Simulation summary

| compound | symmetry | system | theory | remark | result |
|---|---|---|---|---|---|
| AgAsO2 | C2 | - | MACE-MPA-0 (machine-learned potential) | - | volume 18.2 Å³/atom |
| CaPdCd(0 0 1) surface | Pnma | 8.4 Å film | DFT-PBEsol | doubtful | density of states within about 0.2 eV of the Fermi level 0.528 states/eV per atom |
| B2 RuAl | Pm-3m | In substituting for Ru, 1 in 16 | optB88-vdW | - | density of states within about 0.4 eV of the Fermi level 0.650 states/eV per atom |
| ordered Mg0.75Cd0.25S | P-43m | - | PBEsol0 | - | shear modulus (Hill average) 19.70 GPa; Young's modulus (Hill average) 53.52 GPa; energy of mixing from CdS and MgS in the F-43m structure -1.043 meV/atom; Poisson's ratio (Hill average) 0.358; longitudinal speed of sound in a polycrystal 5.593 km/s; transverse speed of sound in a polycrystal 2.627 km/s |
| ordered Sb2S0.5Te2.5 | - | As substituting for Te (site 3 of 3) in a sheet, 1 in 10 | DFT-PBEsol | doubtful | substitution energy 0.75 eV |
| Zn4SiGe3As8 | C2 | - | SevenNet-l3i5 (machine-learned potential) | - | shear modulus (Hill average) 19.59 GPa; Young's modulus (Hill average) 52.86 GPa; highest zone-centre vibration of the computed cell 308.5 cm⁻¹; energy of mixing from ZnGeAs2 and ZnSiAs2 in the Ama2 structure -0.058 meV/atom; Poisson's ratio (Hill average) 0.349; longitudinal speed of sound in a polycrystal 4.150 km/s |
| Cd3HgSe3S | Amm2 | - | DFT-PBEsol | - | volume 27.5 Å³/atom |
| Fe5Co3B8 | Cm | - | DFT-PBEsol | - | energy of formation -0.45 eV/atom |